compound, space group, case, functional, remark, result
C, Fd-3m, "Ge on C's site next to Mg on C's site, net spin 1 μB at charge -1 and 0 μB at charge -2", r²SCAN + one-dimensional multiphonon theory with HSE06 coupling, "it has rearranged away from the named sites; the pair isn't bound at some charges; one charge would lose its carrier to a band; such values missed their lab check badly, and real capture can be far faster", direct multiphonon capture cross-section at 300 K (electron capture at charge -1) 1.8e-20 cm²
InGaZnO4, P2/m, "W_In-Sn_Ga complex, with an ordered cation distribution, In sublattice site surrounded by 6 O at 2.19 Å on average, net spin moment 1 μB when the charge is +3 and 2 μB when it is +2", HSE06 + one-dimensional multiphonon theory, "the same atoms are lower as another defect; the pair isn't bound at some charges; from an extrapolated curve; other routes probably dominate; such values missed their lab check badly, and real capture can be far faster", direct multiphonon capture cross-section at 300 K (electron capture at charge +3) 6.1e-16 cm²; direct multiphonon capture cross-section at 150 K (electron capture at charge +3) 1.2e-15 cm²; direct multiphonon capture cross-section at 450 K (electron capture at charge +3) 4.1e-16 cm²; direct multiphonon capture coefficient at 300 K (electron capture at charge +3) 1.4e-08 cm³/s; activation energy of the capture cross-section near 300 K (electron capture at charge +3) -0.02 eV
HfZrO4, Pc, "C on O's site next to interstitial H, on the O site with 2 Hf + 2 Zr neighbours at a mean 2.19 Å, net spin 1 μB at charge 0 and 0 μB at charge -1, in a metastable form at charge 0", HSE06 + one-dimensional multiphonon theory, "one charge is never the lowest (negative U); the host also self-traps holes; from an extrapolated curve; other routes probably dominate; such values missed their lab check badly, and real capture can be far faster", direct multiphonon capture cross-section at 300 K (hole capture at charge -1) 6.4e-19 cm²; direct multiphonon capture cross-section at 150 K (hole capture at charge -1) 1.8e-19 cm²; direct multiphonon capture cross-section at 450 K (hole capture at charge -1) 3.2e-18 cm²; direct multiphonon capture coefficient at 300 K (hole capture at charge -1) 4.7e-12 cm³/s; activation energy of the capture cross-section near 300 K (hole capture at charge -1) 0.09 eV
bixbyite In2O3, Ia-3, "C_O defect, total magnetization (μB): 1 for q = +5, 0 for q = +4, metastable minimum for q = +4", HSE06 + one-dimensional multiphonon theory, "it has rearranged away from the named sites; one charge is never the lowest (negative U); the same atoms are lower as another defect; an unsure charge correction; from an extrapolated curve; near or past the s-wave limit, so it only shows fast capture; such values missed their lab check badly, and real capture can be far faster", direct multiphonon capture cross-section at 300 K (electron capture at charge +5) 2.4e-12 cm²; direct multiphonon capture cross-section at 150 K (electron capture at charge +5) 1.6e-12 cm²; direct multiphonon capture cross-section at 450 K (electron capture at charge +5) 3.2e-12 cm²; direct multiphonon capture coefficient at 300 K (electron capture at charge +5) 6.1e-05 cm³/s; activation energy of the capture cross-section near 300 K (electron capture at charge +5) 0.02 eV